Q: What does dielectric-dependent range-separated hybrid r2SCAN give for Y on W's site in free-standing monolayer 2H-WS2 (remark: a further charge may be stable)?
A: The favored charge state with the Fermi energy at the gap centre is -1 e, the highest thermodynamically stable charge state is 1 e and the lowest stable charge state is -2 e.

Task: estimate the RPBE-D3//r2SCAN+rVV10 result for MeCHO adsorbed on amorphous SiO2 with 2.1 OSiMe3 and 2.1 OH per nm² (coverage 0.69 per nm², reacted: C3H7O (with CH3 from the surface, on Si)) (remark: not checked against measurements; one small patch, and a learned potential made the glass; the surface is metastable, as it has a lower form; other products may be lower).
Answer: adsorption energy with surface reaction, referenced to the gas-phase molecule (exothermic negative) -1.52 eV

Q: What does HSE06 hybrid DFT give for the point defect Cr_In in cubic indium sesquioxide (ground-state structure at each charge state q) (remark: the supercell may bias an open shell's anisotropy; not checked against measurements)?
A: The ΔEf (q = +1, EF = E_VBM) at a hydrostatic volume change ΔV/V0 = -1.5% is -168 meV, the ΔEf (q = +1, EF = E_VBM) at a hydrostatic volume change ΔV/V0 = +1.5% is 160 meV, the formation energy shift for q = +1 at EF = EV under -2% in-plane biaxial strain on (001), energetically preferred orientation is -210 meV, the formation energy shift for q = +1 at EF = EV under +2% in-plane biaxial strain on (001), energetically preferred orientation is 231 meV, the formation enthalpy change of the defect in charge state +1 with uniaxial loading along [110] to -1% strain, preferred orientation, Fermi energy at the valence-band edge is -36 meV and the formation enthalpy change of the defect in charge state +1 with uniaxial loading along [110] to +1% strain, preferred orientation, Fermi energy at the valence-band edge is 33 meV.

Task: estimate the PBE0-D3(BJ)//ωB97X-D3(BJ) result for gaseous CoH(CO)2 (name: dicarbonylhydridocobalt) (remark: the singlet is spin-contaminated, so the true gap may differ much).
Answer: electronic energy of the singlet state with respect to the triplet state 0.41 eV

Task: estimate the r2SCAN on PBEsol geometries result for random substitution of titanium by aluminum in tetragonal titanium trialuminide (Al3Ti) (I4/mmm) (D0₂₂-type, defect concentration 12% on the titanium sublattice, 3.1 per 100 sites overall).
Answer: approximate relative contribution of titanium to the PDOS at EF 84 % and approximate relative contribution of aluminum to the PDOS at EF 16 %

Task: estimate the transition-state theory on HSE06-D3(BJ)//r2SCAN+rVV10 result for the reaction RuO4 → RuO4* (in which the surface's Si-N bond parts) at a full inhibitor layer of hexafluoroacetylacetone (enol) (bound by Hhfac + NH2* → C5HO2F6* + NH3; 1.7 per nm²), less one molecule per cell, on a-Si3N4 surface bearing 4.3 NH2 groups and 4.3 NH groups per nm² (A = 1.16 nm², P = 10 Pa) (remark: not checked against measurements; a structure isn't fully relaxed; from a constrained structure, not a true saddle; its edge-sharing tetrahedra may be unusually reactive; one patch of a glass that a learned potential made; the final products' energy is unknown; the slab has a lower form; with estimated vibrations).
Answer: log10 of the net rate per site in s⁻¹ at 150 °C, ignoring competing reactions -24.6, log10 of the net rate per site in s⁻¹ at 250 °C, ignoring competing reactions -19.8 and log10 of the net rate per site in s⁻¹ at 350 °C, ignoring competing reactions -16.4

Task: estimate the PBEsol ΔSCF on r2SCAN+rVV10 geometries result for a C atom (in C12H27HfO3; bonded to 3 H and C; one of 9 alike) of the adsorbed product of the step O-H* + Hf(OtBu)4 → O-Hf(OtBu)3* + tBuOH on surface-hydroxylated (0001) α-Al2O3 (areal density of bridging OH = 15.3 nm⁻²) (coverage 0.73 × 10¹⁴ cm⁻²) (remark: its lab check passed, but had no case like this; the product may have lower forms).
Answer: C 1s core-electron binding energy (CEBE) from the adsorbate-free substrate's vacuum level on a scale anchored to one measured line 288.73 eV

Task: estimate the CCSD(T)//ωB97X-D3(BJ) result for gaseous Te(vinyl)Cl (name: chloro(vinyl)tellurium) (remark: not checked against measurements).
Answer: IP_vert 8.29 eV, adiabatic ionization energy 8.26 eV, vertical electron affinity (VEA) 0.52 eV, adiabatic electron affinity 1.58 eV and anion vertical electron detachment energy (VEDE) 2.55 eV

Q: What does scalar-relativistic MP2 give for a two-atom system of uncharged Ni and Sb in free space (pair energy minus the sum of the isolated-atom energies, lowest state found) (remark: not checked against measurements)?
A: The interatomic potential energy U(r) at r = 1.3 Å is 36.49 eV, the interatomic potential energy U(r) at r = 1.4 Å is 21.95 eV, the interatomic potential energy U(r) at r = 2 Å is -0.887 eV and the interatomic potential energy U(r) at r = 2.2 Å is -1.784 eV.

Task: estimate the RPBE//rev-vdW-DF2 result for Mo(CO)4 adsorbed on Si-terminated tetragonal MoSi2(112) (remark: the same calculation in rev-vdW-DF2 missed its lab check; some starts fell apart, so it may be short-lived).
Answer: formation energy relative to Mo(s), CH4(g), H2O(g) and H2(g) 7.49 eV

Q: What does HSE06 hybrid DFT give for the point defect S_Ge in diamond-cubic germanium (net spin moment: 1 μB for charge +1, 0 μB for charge 0) (remark: it has rearranged away from the named sites)?
A: The ΔQ (+1/0) is 8.06 amu^½ Å and the ΔR_max between charge states +1 and 0 is 1.07 Å.

Task: estimate the LAK on r2SCAN geometries result for a Ga atom (bonded to 4 O at 1.80 to 1.91 Å) in amorphous Ga-Zn oxide (Ga:Zn = 1:2) (defect-free, quenched sample 2) (remark: such values missed their lab check; a learned potential made the glass).
Answer: gallium-71 quadrupolar coupling C_Q -19.0 MHz

Task: estimate the r2SCAN meta-GGA result for an In atom (bonded to 5 O; to 6 O without the defect; 2.90 Å from the defect) at an O vacancy holding two H (charge +2; as one H on metal and a hydroxyl; the missing O was bonded to 3 In and 1 Zn; nearest metals In at 2.0 Å, Zn at 2.1 Å, In at 2.3 Å, In at 2.7 Å and Ga at 3.1 Å) in a-In–Ga–Zn–O with cation ratio In:Ga:Zn = 4:2:3 (remark: such values missed their lab check, which had only other elements; a learned potential made the glass).
Answer: QCC C_Q for In-115 215 MHz and quadrupole asymmetry parameter η 0.84

Task: estimate the ωB97M-V/C-PCM//B3LYP-D4 with no outer waters result for the aqueous half-reaction [MoO2F3(OH)]²⁻ + H⁺ + e⁻ ⇌ [MoOF3(OH)2]²⁻ (remark: the same calculation in ωB97M-V/SMD missed its lab check).
Answer: standard reduction potential E° versus the standard hydrogen electrode 0.27 V

Task: estimate the PBE0-D3(BJ)//ωB97X-D3(BJ) result for gaseous MoCpCl2⁻ (triplet, anion of: dichloro(cyclopentadienyl)molybdenum).
Answer: quintet–triplet electronic energy gap (EQ − ET) 0.22 eV

Task: estimate the PBE0-D3(BJ) result for the gas-phase reaction TaCl(NMe2)4 → Ta(NMe2)4 + Cl.
Answer: BDE at 298 K 415.3 kJ/mol and entropy of reaction at 298 K and 1 bar 137 J/(mol K)